First-principles data

ZnVF6 (space group P312)
functional: MACE-MPA-0 (machine-learned potential)
volume: 12.8 A^3/atom

CGe3 (space group P-3m1)
functional: r²SCAN
volume: 17.2 A^3/atom

AsIn2Sb (space group P4/mmm)
functional: PET-OMAD-S (machine-learned potential)
volume: 25.2 A^3/atom

AgPd2Zn (space group Fm-3m), under an applied pressure of 12 GPa
functional: PET-OMAD-S (machine-learned potential)
volume: 13.8 A^3/atom